Compound & Symmetry & Case & Theory & Result \\
\hline
In2AgSn intermetallic & P4/mmm & lattice parameters set to In2CuSn values & PBE & ⟨dNN⟩ 3.036 angstrom; average Ag-site bond length (12 nearest neighbors) 3.057 angstrom \\
ordered GaP0.875As0.125 & R3 & +2% (0001) biaxial strain, out-of-plane dimension fixed & PBEsol & ⟨dNN⟩ 2.349 angstrom; minimum distance from P to its nearest neighbors 2.332 angstrom; largest P–ligand distance in the first coordination shell 2.457 angstrom \\
AuAg7InSn intermetallic & Pm & [001] axis strained by +1.6%, remaining dimensions unchanged & r²SCAN & ⟨dNN⟩ 2.894 angstrom; minimum distance from In to its nearest neighbors 2.966 angstrom; largest In–ligand distance in the first coordination shell 3.202 angstrom \\
Au2GaSb & Pmn21 & on the lattice of Pt2GaSb & PBEsol & ⟨dNN⟩ 2.644 angstrom; mean radius of the first coordination shell around the gold site 2.788 angstrom \\
Co3Al5 intermetallic & Pm & +2% (001) biaxial strain, out-of-plane dimension fixed & PBEsol & ⟨dNN⟩ 2.434 angstrom; minimum distance from Al to its nearest neighbors 2.369 angstrom; largest Al–ligand distance in the first coordination shell 2.897 angstrom \\
CdPbAsCl & P3m1 & lattice parameters set to CdPbPCl values & rev-vdW-DF2 & ⟨dNN⟩ 2.846 angstrom; average As-site bond length (3 nearest neighbors) 2.478 angstrom \\
ordered HgCl0.5Br1.5 & - & two-dimensional structure & PBE & ⟨dNN⟩ 2.460 angstrom; thickness between the outermost atoms 3.350 angstrom; unit-cell edge length b 13.81 angstrom \\
ScVTe10 & - & sheet, +1.6% biaxial strain in its plane & PBE & ⟨dNN⟩ 2.860 angstrom; thickness between the outermost atoms 5.394 angstrom; minimum distance from V to its nearest neighbors 2.849 angstrom; largest V–ligand distance in the first coordination shell 2.866 angstrom \\
manganese telluride & P63/mmc & under +1.5% shear between [0001] and [1-100] & PBEsol & ⟨dNN⟩ 2.765 angstrom; minimum distance from Mn to its nearest neighbors 2.762 angstrom \\
CrTiCN & Pmmm & +3% shear strain between [010] and [001] & PBEsol & ⟨dNN⟩ 2.065 angstrom; minimum distance from Cr to its nearest neighbors 2.065 angstrom; largest Cr–ligand distance in the first coordination shell 2.103 angstrom \\
ErPt5 intermetallic & P6/mmm & [11-20] axis strained by -2.4%, remaining dimensions unchanged & PBEsol & ⟨dNN⟩ 2.684 angstrom; minimum distance from Er to its nearest neighbors 2.994 angstrom; largest Er–ligand distance in the first coordination shell 3.424 angstrom \\
Ga3P2N & - & sheet & PBEsol & ⟨dNN⟩ 1.974 angstrom; thickness between the outermost atoms 0.000 angstrom; a 6.299 angstrom; mean radius of the first coordination shell around the gallium site 1.841 angstrom \\